Calculated properties

Formula & Case & Theory & Remark & Energy of the transition state less that on the clean surface, both relative to the gas [eV] \\
\hline
reaction Rh(EtCp)(cod)* → Rh(EtCp)* + cod* on Rh(211) precovered with 1.1 (EtCp) per nm² & 1.78 nm² cell, cod: 1,5-cyclooctadiene & rev-vdW-DF2 & this method missed its lab check on clean surfaces' barriers; the clean surface was searched harder than the layer; DFT didn't follow the whole path; the clean surface's value is doubtful & 0.33 \\
reaction Ru(hfac)2(CO)2* + O* → Ru(hfac)2(CO)* + CO2* on Ru(0001) precovered with 5.0 O per nm² & 1.59 nm² cell, hfac: hexafluoroacetylacetonate & rev-vdW-DF2 & this method missed its lab check on clean surfaces' barriers; the barrier may be too high, as the path starts above the reactants' lowest state; a lower path, on which other bonds change too, may exist; the clean surface's cell may differ in width & 1.63 \\